Simulation summary

Q: What does BEEF-vdW give for V_Sr^{0} (9-fold site) in Ruddlesden-Popper Sr3Mn2O7 (simulation box of 48 atoms) (remark: not the ground state)?
A: The total spin moment per cell is 22 μ_B and the max. atomic spin moment m_s is 2.502 μ_B.

Task: estimate the r²SCAN result for V_Se^{0} (site 1 of 2) in Cu2FeSiSe4 in Fmm2, No. 42 (simulation box of 32 atoms).
Answer: total spin moment per cell 0.000 μ_B and max. atomic spin moment m_s 3.403 μ_B

Q: What does r2SCAN+rVV10 give for Bi substituting for S (next to 1 Li) in Li2ThTl2S4 in C2/m (1 in 16)?
A: The total spin moment per cell is 1 μ_B and the max. atomic spin moment m_s is 0.362 μ_B.

Q: What does HSE06 give for V_Li^{0} in Na2LiRhH6 in Fm-3m, No. 225 (simulation box of 40 atoms) (remark: doubtful)?
A: The total spin moment per cell is 0.495 μ_B and the max. atomic spin moment m_s is 0.044 μ_B.

Q: What does PBEsol give for V_La^{0} in LiLa2FeO6 in R-3, No. 148 (simulation box of 40 atoms) (remark: not the ground state)?
A: The total spin moment per cell is 15 μ_B and the max. atomic spin moment m_s is 2.152 μ_B.

Q: What does r²SCAN give for K substituting for Sr in brownmillerite Sr2In2O5 in Ima2 (25% K)?
A: The total spin moment per cell is 1 μ_B and the max. atomic spin moment m_s is 0.271 μ_B.

Task: estimate the r²SCAN result for Sb_S (site 5 of 5) in Sr2B2S5 in P1, No. 1 (on 1 of 20 sublattice sites).
Answer: total spin moment per cell 1 μ_B and max. atomic spin moment m_s 0.195 μ_B

Task: estimate the PBEsol result for vanadium at the cadmium position in Cd2HgTe3 in C2, No. 5 (12.5% V substitution).
Answer: total spin moment per cell 3 μ_B and max. atomic spin moment m_s 2.527 μ_B

Q: What does r2SCAN+D3(BJ) give for V_K^{0} (site 2 of 2) in K2NaInBr4 in P2/m, No. 10 (simulation box of 32 atoms)?
A: The total spin moment per cell is 1 μ_B and the max. atomic spin moment m_s is 0.096 μ_B.

Task: estimate the Hartree-Fock result for P_S (site 2 of 3) in La3AgSnS7 in P6_3, No. 173 (on 1 of 14 sublattice sites).
Answer: total spin moment per cell 1 μ_B and max. atomic spin moment m_s 0.381 μ_B

Task: estimate the PBEsol result for V_Rb^{0} in Rb2SnSb2 in Ibam, No. 72 (simulation box of 30 atoms) (remark: doubtful: it relaxed to a cell whose proportions differ from the given one's by over 8%).
Answer: total spin moment per cell 0.520 μ_B and max. atomic spin moment m_s 0.053 μ_B

Task: estimate the PBEsol result for a neutral Hg vacancy in Cd3HgSe4 in Pm (32-atom cell) (remark: doubtful: the moment doesn't fit the electron count, so bands are partly filled on this k-mesh).
Answer: total spin moment per cell 1.001 μ_B and max. atomic spin moment m_s 0.133 μ_B

Q: What does EV93 give for O_F (site 2 of 3) in FrY2F7 in Cmmm, No. 65 (on 1 of 21 sublattice sites)?
A: The total spin moment per cell is 1.009 μ_B.

Task: estimate the r²SCAN result for a neutral Li interstitial in Ba3Ti2MnO9 in P-3m1 (45-atom cell).
Answer: total spin moment per cell 10 μ_B and max. atomic spin moment m_s 3.350 μ_B

Task: estimate the LDA result for V_Cd^{0} (site 2 of 2) in ordered Mg0.375Cd0.375Zn0.25Se in P-4, No. 81 (simulation box of 32 atoms) (remark: doubtful: the moment doesn't fit the electron count, so bands are partly filled on this k-mesh).
Answer: total spin moment per cell 1.179 μ_B and max. atomic spin moment m_s 0.283 μ_B

Q: What does PBEsol give for Er_Sr in cubic perovskite strontium metasilicate (12.5% Er substitution) (remark: doubtful)?
A: The total spin moment per cell is 2.383 μ_B and the max. atomic spin moment m_s is 2.366 μ_B.

Task: estimate the r2SCAN+D3(BJ) result for V_Be^{0} (site 1 of 2) in Be2Cd2Zn3S7 in Cm, No. 8 (simulation box of 42 atoms) (remark: doubtful: the moment doesn't fit the electron count, so bands are partly filled on this k-mesh).
Answer: total spin moment per cell 1.333 μ_B and max. atomic spin moment m_s 0.244 μ_B

Task: estimate the HSE06 result for Sc substituting for V (next to 4 Se and 2 Te) in Mo2V2Se7Te in Cm (1 in 4).
Answer: total spin moment per cell 3.328 μ_B, max. atomic spin moment m_s 1.568 μ_B, density of electronic states g(E) within roughly 0.4 eV on either side of the Fermi level 0.228 states/eV per atom and spin polarisation in the vicinity of the Fermi level 14.18 %

Task: estimate the PBEsol+SOC result for Ta_Lu in scheelite-type lutetium vanadate (on 1 of 4 sublattice sites).
Answer: total spin moment per cell 1.989 μ_B, max. atomic spin moment m_s 0.795 μ_B and highest atom-resolved orbital moment m_L in absolute value 0.014 μ_B

Task: estimate the LDA result for P substituting for Se (next to 1 Ca, 4 Mg and 1 Mn) in CaMg2MnSe4 in Fmmm (1 in 16).
Answer: total spin moment per cell 0.993 μ_B and max. atomic spin moment m_s 4.300 μ_B

Q: What does r2SCAN+D3(BJ) give for V_As^{0} in ordered AlP0.25As0.25Sb0.5 in I-4, No. 82 (simulation box of 40 atoms)?
A: The total spin moment per cell is 0.994 μ_B and the max. atomic spin moment m_s is 0.059 μ_B.

Task: estimate the HSE06 result for neutral vanadium on the scandium site in ScVF6 in Fm-3m, No. 225 (simulation box of 32 atoms).
Answer: total spin moment per cell 10 μ_B and max. atomic spin moment m_s 1.888 μ_B

Task: estimate the r2SCAN+D3(BJ) result for Ga_P^{0} in In2GaPSb2 in P3m1, No. 156 (simulation box of 24 atoms) (remark: doubtful: the moment doesn't fit the electron count, so bands are partly filled on this k-mesh).
Answer: total spin moment per cell 0.555 μ_B and max. atomic spin moment m_s 0.066 μ_B

Q: What does LDA give for Pb substituting for Ga (site 3 of 4) in Ga4Al4NP7 in P1 (1 in 8) (remark: doubtful: the moment doesn't fit the electron count, so bands are partly filled on this k-mesh)?
A: The total spin moment per cell is 0.555 μ_B and the max. atomic spin moment m_s is 0.128 μ_B.